Simulation summary

formula & case & method & remark & result \\
\hline
non-crystalline SiOCN with 11 atom % H (represented by Si$_{40}$O$_{40}$N$_{18}$C$_{10}$H$_{14}$) & reaction Si-O + HBr → Si-Br + H-O of one molecule with one Si-O bond, at one 1.63 Å bond picked for a low transition state, with the attacked Si bonded to 4 O, and the leaving O to 2 Si at an angle of 144° to the bond & transition-state theory on r2SCAN+rVV10 & not checked against measurements; the glass is a bond-switching model; rough, as the saddle's unstable mode wasn't resolved; no tunnelling or back reaction & log10 of the prefactor in s⁻¹ (including the zero-point term, 25 °C) 10.8; log10 of the rate constant in s⁻¹ (once the molecule is beside the bond, 400 °C) 4.5; log10 of the rate per bond in s⁻¹ (in equilibrium with the gas at 1 bar, 400 °C) 1.9; log10 of the prefactor in s⁻¹ (including the zero-point term, 400 °C) 11.1; log10 of the rate constant in s⁻¹ (once the molecule is beside the bond, 900 °C) 7.4; log10 of the rate per bond in s⁻¹ (in equilibrium with the gas at 1 bar, 900 °C) 3.2 \\
amorphous SiO$_2$ with one OH group per six Si atoms (Si$_{36}$O$_{75}$H$_6$ model) & reaction Si-O + H2S → Si-SH + H-O of one molecule with one Si-O bond, at one 1.61 Å bond picked as typical, with the attacked Si bonded to 4 O, and the leaving O to 2 Si at an angle of 156° to the bond & transition-state theory on r2SCAN+rVV10 & not checked against measurements; the glass is a bond-switching model; no tunnelling or back reaction & log10 of the prefactor in s⁻¹ (including the zero-point term, 900 °C) 12.8 \\
Si-rich hydrogenated amorphous silicon nitride (a-SiN:H, 13 at.% H, Si$_{52}$N$_{56}$H$_{16}$ supercell) & reaction Si-Si + H2 → Si-H + H-Si of one molecule with one Si-Si bond, at one 2.26 Å bond picked for a low transition state, with the attacked Si bonded to 3 N and 1 Si, and the leaving Si to 3 N and 1 Si at angles of 96°, 109° and 122° to the bond & transition-state theory on r2SCAN+rVV10 & not checked against measurements; the glass is a bond-switching model; a higher saddle may lie on the way; no tunnelling or back reaction & log10 of the prefactor in s⁻¹ (including the zero-point term, 25 °C) 9.8; log10 of the rate constant in s⁻¹ (once the molecule is beside the bond, 400 °C) -5.0; log10 of the rate per bond in s⁻¹ (in equilibrium with the gas at 1 bar, 400 °C) -7.5; log10 of the prefactor in s⁻¹ (including the zero-point term, 400 °C) 9.8; log10 of the rate constant in s⁻¹ (once the molecule is beside the bond, 900 °C) 1.2; log10 of the rate per bond in s⁻¹ (in equilibrium with the gas at 1 bar, 900 °C) -1.5 \\
amorphous phase of As$_2$Se$_3$ & reaction Se-Se + HCl → Se-Cl + H-Se of one molecule with one Se-Se bond, at one 2.35 Å bond picked as typical, with the attacked Se bonded to 1 Se and 1 As, and the leaving Se to 1 Se and 1 As at an angle of 103° to the bond & transition-state theory on r2SCAN+rVV10 & not checked against measurements; a learned potential made the glass; other bonds change too; rough, as the saddle's unstable mode wasn't resolved; no tunnelling or back reaction & log10 of the prefactor in s⁻¹ (including the zero-point term, 25 °C) 12.7; log10 of the rate constant in s⁻¹ (once the molecule is beside the bond, 400 °C) 1.1; log10 of the rate per bond in s⁻¹ (in equilibrium with the gas at 1 bar, 400 °C) -4.9; log10 of the prefactor in s⁻¹ (including the zero-point term, 400 °C) 12.8; log10 of the rate constant in s⁻¹ (once the molecule is beside the bond, 900 °C) 6.2; log10 of the rate per bond in s⁻¹ (in equilibrium with the gas at 1 bar, 900 °C) -0.2 \\
amorphous phase of SnO$_2$ & reaction Sn-O + H2O → Sn-OH + H-O of one molecule with one Sn-O bond, at one 2.22 Å bond picked as typical, with the attacked Sn bonded to 7 O, and the leaving O to 3 Sn at angles of 113° and 139° to the bond & transition-state theory on r2SCAN+rVV10 & not checked against measurements; a learned potential made the glass; other bonds change too; the attacked bond doesn't fully break; no tunnelling or back reaction & log10 of the prefactor in s⁻¹ (including the zero-point term, 25 °C) 12.9; log10 of the prefactor in s⁻¹ (including the zero-point term, 400 °C) 13.2; log10 of the prefactor in s⁻¹ (including the zero-point term, 900 °C) 13.4 \\
BPSG with an atomic ratio B:P:Si = 3:2:14 (modeled as Si$_{28}$B$_6$P$_4$O$_{75}$) & reaction B-O + CH3OH → B-OCH3 + H-O of one molecule with one B-O bond, at one 1.36 Å bond picked as typical, with the attacked B bonded to 3 O, and the leaving O to 1 B and 1 Si at an angle of 139° to the bond & transition-state theory on r2SCAN+rVV10 & not checked against measurements; the glass is a bond-switching model; other bonds change too; includes the molecule's move from another atom, where it may react more easily; no tunnelling or back reaction & log10 of the prefactor in s⁻¹ (including the zero-point term, 25 °C) 14.9; log10 of the rate constant in s⁻¹ (once the molecule is beside the bond, 400 °C) 0.9; log10 of the prefactor in s⁻¹ (including the zero-point term, 400 °C) 13.6; log10 of the rate constant in s⁻¹ (once the molecule is beside the bond, 900 °C) 5.9; log10 of the prefactor in s⁻¹ (including the zero-point term, 900 °C) 13.3 \\